RPBE ΔSCF on r²SCAN+rVV10 geometries run on RuAl(110) (clean surface), surface Ru atom (bonded to H, 6 Al and 4 Ru; 0.1 Å above the adsorbate-free surface's top heavy atom; one of 2 alike) beside intact adsorbed SiMe3(NHSiMe3), surface coverage 1.00 nm⁻² (remark: its lab check passed, but had no case like this; at best metastable, as a reacted form is lower) finished: core-level Ru 3d5/2 binding-energy shift (relative to the substrate's own line) = -0.07 eV